First-principles data

Within DD-r2SCAN, H at an interstitial site adjacent to a Si monovacancy in 3C-carborundum (in its lowest form at each charge) (remark: the spin is unsure; not checked against measurements) is found to have a (0/-) level relative to the valence band maximum of 1.75 eV, a pressure coefficient of the energy separation from the VBM up to the (0/-1) level of -6 meV/GPa and a linear pressure coefficient of E_CBM − ε(0/-1) of 4 meV/GPa.